Computed values

Bi2O2S (#58) (+0.5% biaxial strain in the (100) plane) was studied in GGA-PBEsol, where its conduction-band effective mass equals 0.18 mₑ. C10H6S2 (#2) was studied in HSE06+D3, where its calculated electronic band gap equals 3.29 eV. FeCoPtNi (#47) (-0.5% biaxial strain in the (001) plane) was studied in GGA-PBEsol, where its cell parameter a equals 3.565 Å, its lattice parameter b equals 3.590 Å, its c lattice constant equals 3.703 Å, its mass density equals 12.91 g cm⁻³, its ⟨dNN⟩ equals 2.530 Å and its minimum distance from Fe to its nearest neighbors equals 2.530 Å. Within GGA-PBEsol, AgTlO2 (R-3m) is found to have an electronic DOS in a window of about ±0.2 eV centered on the Fermi energy of 0.254 states/eV per atom, an average Fermi velocity of 2.327 10⁵ m/s, a polycrystalline shear modulus in the Voigt-Reuss-Hill approximation of 19.40 GPa, a Hill Young's modulus EH of 54.74 GPa, a single-crystal elastic constant C11 of 122.2 GPa and a single-crystal elastic constant C12 of 69.26 GPa.